Simulation summary

Ti5AlTe2 (I4/mcm) by r2SCAN → saturation magnetisation μ_0M_s 0.064 T, spin polarization P at the Fermi energy 17 %
V2Si2O7 (Fd-3m) by r²SCAN+U → saturation magnetisation μ_0M_s 0.49 T